{"compound": "pair of neutral Ne and W atoms in vacuum", "system": "energies in the center-of-mass system, classical scattering by the repulsive branch of the lowest state identified", "method": "scalar-relativistic CCSD(T)", "remark": "not checked against measurements", "σMT(E = 100 eV) [Å²]": 3.29, "σMT(E = 300 eV) [Å²]": 1.95, "σMT(E = 1000 eV) [Å²]": 1.03, "σMT(E = 3000 eV) [Å²]": 0.513}
{"compound": "elementary step CH3CH(CH3)NCH2* → CH3CH(CH3)NCH* + H* at the Al/Ni-terminated (110) surface of NiAl", "method": "r2SCAN+rVV10//rev-vdW-DF2", "remark": "the same calculation in rev-vdW-DF2 missed its lab check", "activation energy from the adsorbed reactant [eV]": 0.24, "TS energy vs. gas-phase reactant [eV]": -1.16}
{"compound": "monoclinic HfO2", "space_group": "P21/c", "system": "Al on Hf's site next to Si on Hf's site, charge -1, C1 symmetry, local vibrational mode: the 3rd highest of 3", "method": "HSE06 at r2SCAN's lattice", "remark": "its lab check passed, but had no case like this; may lie within the host's longitudinal optical band", "wave number within the harmonic approximation [1/cm]": 868}
{"compound": "F_O in amorphous In-Ga-Zn-O (In:Ga:Zn = 3:2:1)", "system": "O site with d(O–Ga) = 2.00 Å and d(O–In) = 2.15, 2.17, 2.23 Å in the defect-free cell, εF at CBM, μ = ½E(F2) and ½E(O2)", "method": "HSE", "remark": "a learned potential made the glass; not checked against measurements; one site in one model", "defect formation energy, q = +1 [eV]": -1.18}
{"compound": "reaction GeCl4(g) → GeCl3(g) + Cl(g)", "method": "CCSD(T)//ωB97X-D3(BJ)", "remark": "not checked against measurements", "bond strength (BDE, 0 K) [eV]": 3.83}
{"compound": "gas-phase reaction Sc(N(CH3)2)3 → Sc(N(CH3)2)2 + N(CH3)2", "method": "a collision-limit estimate on r2SCAN-D4//PBE0-D3(BJ) with Lindemann falloff", "remark": "not checked against measurements", "log10(k_max / s⁻¹) at 300 °C in 100 Pa N2, with k_max an upper bound on the rate constant": -10.9}
{"compound": "titanium disilicide", "space_group": "Fddd, no. 70", "system": "aluminum dopant on a titanium site (Al_Ti), element-rich limits at μi = μi(pure element) or where a vacancy formation energy reaches zero, other compounds neglected", "method": "optB86b-vdW on r2SCAN geometries", "remark": "not checked against measurements", "solution energy of Al under Ti-rich conditions, relative to bulk Al [eV]": 3.01, "solution energy of Al under Si-rich conditions, relative to bulk Al [eV]": 1.36}
{"compound": "α-gallium nitride", "system": "tungsten interstitial (W_i), μ_tot(q = +2) = 2 μB, μ_tot(q = +1) = 1 μB, q = +2 in a metastable atomic configuration", "method": "DD-r2SCAN", "remark": "such values missed their lab check", "0 K emission peak width (FWHM) for capture of a CBM electron by the +2 charge state [eV]": 0.28}
{"compound": "O vacancy with added F near the amorphous HfO2/amorphous InGa3Zn2O8 interface", "system": "depth in a-HfO2 = 1.0 Å, relative to interface 1", "method": "HSE", "remark": "one site in one model; includes a wider rearrangement of the stack; not checked against measurements", "binding energy of F relative to a free F atom (positive if bound), charge state +1 before and after binding [eV]": 6.96}
{"compound": "gaseous NiMe", "system": "name: methylnickel", "method": "B2GP-PLYP-D3(BJ)//ωB97X-D3(BJ)", "remark": "not checked against measurements; spin-contaminated; a ground state's spin is unsure", "adiabatic electron affinity [eV]": 0.52}
{"compound": "the gas-phase reaction Nb(OtBu)5 → Nb(OH)(OtBu)4 + Me2C=CH2", "method": "PBE0-D3(BJ)", "remark": "not checked against measurements", "ΔrH(298 K) [kJ/mol]": 65.0, "reaction entropy change at 298 K, 1 bar [J/(mol K)]": 196}
{"compound": "bare rutile SnO2(110)", "system": "reaction Sn(acac)3* + Hacac(g) → Sn(acac)4* + H* (on O) at a top Sn atom (originally bonded to 5 O), 1.29 nm² cell", "method": "HSE06-D3(BJ)//r2SCAN+rVV10", "remark": "not checked against measurements; a state may be metastable; crowded by its periodic images; sensitive to the slab's thickness", "reaction energy of ligand uptake [eV]": -1.48}
{"compound": "2H-tungsten diselenide", "system": "sodium interstitial (Na_i)", "method": "HSE06 + a hydrogenic model with r2SCAN's band mass", "remark": "a lower state may be missing; this method missed its lab check", "trap level Et − Ev (+1/0) [eV]": 1.46, "trap depth Ec − Et (+1/0) [eV]": 0.06}
{"compound": "adsorbate-free Co(0001)", "system": "band of the rock of CH2 bonded to C and S (mixed with the rock of CH3 bonded to C; one mode per cell) at the reacting site after the step EtSH → SEt* + H* (EtSH dissociates at a bond to H), lateral cell size 0.8 nm²", "method": "GGA-PBEsol", "remark": "such values missed their lab check in r2SCAN+rVV10; the product may have lower forms", "wave number (harmonic) [1/cm]": 727}
{"compound": "titanium nitride", "space_group": "Fm-3m, no. 225", "system": "suspended 0.98 nm diameter [110]-oriented nanowire, Ti12N12 per period, 24 atoms in total", "method": "r²SCAN", "remark": "not checked against measurements; magnetic here, unlike the bulk, perhaps spuriously", "E − E_bulk per atom at 0 K [eV atom⁻¹]": 0.680, "excess energy per unit nominal surface area at 0 K [J m⁻²]": 2.83}
{"compound": "hfac* + H2O* → Hhfac* + OH* on Cu(111)", "system": "Hhfac: hexafluoroacetylacetone (enol), hfac: hexafluoroacetylacetonate", "method": "harmonic transition-state theory on optB88-vdW//rev-vdW-DF2", "remark": "the same calculation in rev-vdW-DF2 missed its lab check on barriers; a lower minimum lies just before the saddle", "log10 of the forward rate constant in s⁻¹ at 200 °C, per site at unit coverages": 6.9, "log10 of the forward rate constant in s⁻¹ at 300 °C, per site at unit coverages": 7.5, "log10 of the forward rate constant in s⁻¹ at 400 °C, per site at unit coverages": 7.9}
{"compound": "amorphous In-Ga oxide (In:Ga = 1:1)", "system": "In atom (neighbours O at 2.07, 2.10, 2.10, 2.16 and 2.26 Å; nearest metal In at 3.17 Å; 5.02 Å from the defect) at an O vacancy (charge +1; the missing O was bonded to 1 In and 2 Ga; nearest metals In at 1.5 Å, Ga at 1.8 Å, Ga at 3.5 Å, Ga at 3.5 Å and In at 3.5 Å)", "method": "LAK on r2SCAN geometries", "remark": "a learned potential made the glass; this form is never the stable one in HSE06", "s contribution to the local spin moment in the PAW sphere [electrons]": 0.002, "np↑ − np↓ within the atomic PAW sphere [electrons]": 0.002, "d spin density integrated over the atom's PAW sphere [electrons]": 0.001}
{"compound": "potassium", "space_group": "Cmcm, no. 63", "system": "r2SCAN-relaxed structure, a < b < c", "method": "HSE", "remark": "in the main functional it relaxed into a higher symmetry", "Sharvin conductance per unit area through the (111) plane [×10¹⁵ S/m²]": 0.326}
{"compound": "niobium", "space_group": "Im-3m, no. 229", "system": "chromium substitutional (Cr_Nb)", "method": "r2SCAN + defect scattering theory", "remark": "it's magnetic in only some functionals", "residual resistivity per atomic percent in the dilute limit [μΩ cm per at.%]": 2.06}
{"compound": "gaseous SiF3I", "system": "name: trifluoroiodosilane", "method": "r2SCAN-D4//ωB97X-D3(BJ)", "first adiabatic ionization energy [eV]": 10.29}
{"compound": "H2(ads) + F(ads) → HF(ads) + H(ads) on Al-terminated Al3Ta(110)", "method": "harmonic transition-state theory on rev-vdW-DF2", "remark": "this method missed its lab check on barriers", "log10 of the forward rate constant in s⁻¹ at 200 °C, per site at unit coverages": -5.8, "log10 of the forward rate constant in s⁻¹ at 300 °C, per site at unit coverages": -3.0, "log10 of the forward rate constant in s⁻¹ at 400 °C, per site at unit coverages": -1.1, "log10 kb (s⁻¹ per site, unit coverages) at 300 °C": 12.0}
{"compound": "elementary step CHNCH* + * → CHNC* + H* on Ir(111)", "method": "rev-vdW-DF2", "remark": "this method missed its lab check", "activation energy from the adsorbed reactant [eV]": 0.66}
{"compound": "low-density amorphous InGaZnO4 (5.24 g/cm³)", "system": "O atom (bonded to 2 In and 1 Zn; 3.64 Å from the defect) at interstitial H (charge -1; as a hydroxyl; nearest metals Ga at 2.4 Å, Zn at 2.5 Å, Ga at 3.1 Å, Ga at 3.6 Å and Zn at 3.6 Å)", "method": "LAK on r2SCAN geometries", "remark": "such values missed their lab check; a learned potential made the glass; it may ionize in a larger cell; metals trap two of the electrons, and in HSE06 such forms are almost never as stable as charge +1; includes a lasting rearrangement of the glass", "¹⁷O quadrupole coupling C_Q (eQV_zz/h) [MHz]": 4.24}
{"compound": "the reaction SiHF3* → SiF3* + H* on Ni/Si-terminated NiSi(010) (axes b < a < c)", "method": "optB88-vdW//rev-vdW-DF2", "remark": "the same calculation in rev-vdW-DF2 missed its lab check", "activation energy from the adsorbed reactant [eV]": 0.02, "TS energy vs. gas-phase reactant [eV]": -0.37}